SnGe2Si2C in Cm was studied in DFT (LDA) (remark: doubtful: it includes the strain energy of another functional's geometry), where its alloy formation enthalpy from the Cm parent compounds Ge3Si2C and Sn3Si2C equals 43.95 meV/atom.